Si2BAs in I-42d
functional: the study of doping limits (r²SCAN, against HSE06's band edges)
n-type doping limit below the conduction band minimum: -0.43 eV
p-type doping limit above the VBM: 0.01 eV
lesser of the p-type doping limit above E_V and the n-type doping limit below E_C: -0.43 eV